PBEsol+SOC predicts that In₃TiSn₂O₆ (No. 12) has a density of states within about 0.4 eV of the Fermi energy of 0.251 states/eV per atom, a largest on-site spin moment of 0.648 μB and a maximum absolute site-resolved orbital moment m_orb of 0.008 μB.

HSE12s gives Sc₉NbGe₆ (No. 162) (far pair) (remark: doubtful: the average over energy may be far from the value at the Fermi level itself, and can even change the other way) a density of states within about 0.4 eV of the Fermi energy of 0.478 states/eV per atom.

DFT-LDA gives SrHf₂₉Si₁₈ (No. 8) a density of states within about 0.4 eV of the Fermi energy of 0.512 states/eV per atom.

DFT (r2SCAN) gives Sc₉Al₃O₂ (No. 164) a density of states within about 0.4 eV of the Fermi energy of 0.849 states/eV per atom, a Hill-averaged shear modulus GH of 54.29 GPa, an E_Hill of 136.0 GPa, a C11 of 174.3 GPa, a C12 of 53.28 GPa and a C13 of 47.45 GPa.

DFT (r2SCAN) gives Zn substituting for Ni in UNi2P2 (I4/mmm) (1 in 10) a density of states within about 0.4 eV of the Fermi energy of 0.816 states/eV per atom, a spin polarization ratio near the Fermi energy of 19.58 %, a net spin magnetization integrated over the cell of 12.98 μB and a largest on-site spin moment of 2.191 μB.

MS-B86bl predicts that Rh₄Co (No. 139) has a density of states within about 0.4 eV of the Fermi energy of 1.202 states/eV per atom, a spin polarization ratio near the Fermi energy of -5.02 % and a largest on-site spin moment of 1.967 μB.

BLYP predicts that a neutral Al antisite on the Mg site (AlMg) in MgLaGa₂Al (No. 119) (25-atom cell) has a density of states within about 0.4 eV of the Fermi energy of 0.462 states/eV per atom.

DFT (r2SCAN) gives HfZrAu10Ag4 (Cmmm) a density of states within about 0.4 eV of the Fermi energy of 0.338 states/eV per atom.